| formula | system | theory | remark | result |
|---|---|---|---|---|
| substitutional Cu on Al sites at the NiAl(110)/TaN(0001) interface (WC-type TaN, Ta-terminated) | 1 solute per 1.51 nm², 13:20 surface unit cell match, twist angle 16.1°, TaN strain 1.5% and -0.6% | r²SCAN | not checked against measurements; an idealized interface, with no sites tried inside the TaN; the host has moments that may be an artifact; the conductor would break within itself first | surface segregation energy from a substitutional site in bulk NiAl to the TaN fracture surface (negative if favorable) 1.32 eV |
| W substituting for Ni at the Σ3 (112)[1-10] symmetric tilt grain boundary in NiAl with the CsCl structure | one solute per 0.80 nm² of boundary area | r²SCAN | not checked against measurements | E_seg^FS (substitutional in bulk NiAl → lowest-energy site on either fracture surface, negative = bound) -0.38 eV |